Computed values

| formula | space group | case | functional | remark | result |
|---|---|---|---|---|---|
| α-cristobalite SiO2(101) with 4.9 Q³ silanols/nm² | - | Hf atom (in C6H17HfN2Se; bonded to 2 N and Se, and to 2 O of the surface) of the adsorbed product of the step O-Hf(NEtMe)3* + H2Se → O-Hf(NEtMe)2(SeH)* + HNEtMe (earlier: Hf(NEtMe)4 binds at O-H and loses NEtMe as HNEtMe), adsorption density 0.61 nm⁻² | PBEsol ΔSCF on r²SCAN+rVV10 geometries | its lab check passed, but had no case like this; its calibration, in a metal, may not carry over; the product may have lower forms; less sure for a transition metal in a compound | hafnium 4f7/2 ionisation energy referred to the adsorbate-free surface's vacuum level after calibration against a single measured line 20.72 eV |
| the reaction CH3C(C)CHC(CH2)CH3* + O* → CH3C(C)CHC(CH)CH3* + OH* on Ru(0001) | - | - | harmonic transition-state theory on rev-vdW-DF2 | this method missed its lab check on barriers | log10 of the forward reaction rate per site in s⁻¹ at unit coverages and 200 °C -1.6; log10 of the forward reaction rate per site in s⁻¹ at unit coverages and 300 °C 1.0; log10 of the forward reaction rate per site in s⁻¹ at unit coverages and 400 °C 2.9; log10(k_rev/s⁻¹) at 300 °C, per site at unit coverages 2.2 |
| substitutional Cl at the O site in low-density amorphous InGaZnO4 (ρ = 4.75 g/cm³) | - | on O site, pre-defect bond distances to Ga/Zn/Zn = 1.80/1.91/2.10 Å | HISS | a learned potential made the glass; not checked against measurements; one site in one model | incorporation energy of ½Cl2 into the O vacancy (initial charge 0, final charge +1, Fermi energy at the CBM, negative if exothermic) -1.91 eV; incorporation energy of ½Cl2 into the O vacancy (initial charge +2, final charge +1, Fermi energy at the CBM, negative if exothermic) -4.64 eV |
| amorphous HfO2 surface bearing 6.7 OH groups per nm² | - | full inhibitor layer of benzaldehyde (bound by benzaldehyde → benzaldehyde*), 1.19 nm² surface unit cell, packing density 0.8 molecules/nm² | r²SCAN+rVV10 | one more molecule would fit; one patch of a glass that a learned potential made; this layer may not form | E_HOMO − E_vac of the slab -5.20 eV; conduction band minimum of the slab relative to vacuum -2.94 eV |
| bare copper(111) | - | tetrakis(tert-butoxo)hafnium adsorbed on a full inhibitor layer of butanethiol (bound by BuSH → C4H9S* + ½ H2; 6.1 per nm²), surface cell area 1.48 nm², p = 10 Pa | transition-state theory on r²SCAN+rVV10 | not checked against measurements; with estimated vibrations | log10 of the equilibrium fractional coverage of the molecular (non-dissociated) precursor state at 250 °C, ignoring its reactions -12.4 |
| chlorine-covered silicon (001)-2×1 surface containing rebonded SB steps | - | reaction SiH2(g) + Cl* → SiH2Cl* (insertion in a surface bond) at a surface Si atom that is rebonded to a step, slab model with a 4.73 nm² lateral cell | transition-state theory on rev-vdW-DF2//r²SCAN+rVV10 | not checked against measurements; a higher saddle may lie on the way | log10(k/s⁻¹) from the adsorbed state at 400 °C 5.3; log10(k/s⁻¹) from the adsorbed state at 600 °C 7.1; log10(k/s⁻¹) from the adsorbed state at 800 °C 8.3; log10(k/s⁻¹) from the adsorbed state at 1000 °C 9.1 |
| (0001) surface of β-Si3N4 bearing 6.0 NH2 and 6.0 NH per square nanometer | - | band of the bend of NH bonded to two Si (the highest in wavenumber of 4 such; one mode per cell) at the reacting site after the step N-H* + Si(nPr)Cl3 → N-Si(nPr)Cl2* + HCl, computational cell 1.5 nm² in area | DFT-PBEsol | not checked against measurements; the product may have lower forms | IR intensity per cell with the field normal to the surface 89 km/mol |
| amorphous ternary oxide containing indium and zinc in a mole ratio of 5 to 1 | - | In atom (neighbours O at 2.08, 2.10, 2.17, 2.21 and 2.22 Å; nearest metal Zn at 2.92 Å; 1.98 Å from the defect) at an O vacancy (charge +1; the missing O was bonded to 3 In; nearest metals In at 2.0 Å, In at 2.0 Å, In at 2.3 Å, Zn at 3.4 Å and Zn at 3.5 Å) | LAK on r²SCAN geometries | not checked against measurements; a learned potential made the glass; it may ionize in a larger cell; the isotropic part lacks core polarization; this form is never the stable one in HSE06 | A_iso(¹¹⁵In) 191 MHz; smallest-magnitude principal value of the ¹¹⁵In hyperfine tensor 178 MHz; intermediate-magnitude principal value of the ¹¹⁵In hyperfine tensor 179 MHz; largest-magnitude eigenvalue of the In-115 hyperfine matrix 215 MHz |
| B replacing Al at the 180° (10-10) DW in wurtzite-phase AlN | - | IDB* (zigzag) domain wall, total defect charge q = 0, one per 185 Å² of wall area | r²SCAN on r²SCAN+rVV10 geometries | not checked against measurements | trapping energy of the defect at the domain wall, positive if attractive 0.171 eV; abs(ΔE) between the two domains 0.000 eV |
| the aqueous cleavage of the Si-O bond of SiF3-OSi(OH)3 (a cluster model of SiO2) by H3PO4 with H3O⁺ | - | 3 further explicit waters, etchant at 1 mol/L, its parts already together, associative path | LC-ωPBE-D3(BJ)/SMD//B3LYP-D4 | this method missed its lab check; in ωB97M-V/SMD it lies below a neighboring minimum, so is no barrier from that side | ΔG_TS1 referenced to the separate reactants (Si–O bond making and H transfer, T = 25 °C) 21.8 kJ mol⁻¹; ΔG(separated reactants → transition state 2) for forming the Si–O bond at 25 °C 34.7 kJ mol⁻¹ |
| W | Im-3m | Be_W at the unstable stacking fault along the 1/2[11-1] slip path on (112) | DFT-r2SCAN | not checked against measurements; the reference site may not be converged | E_seg at the site nearest the fault plane, negative for binding -1.034 eV |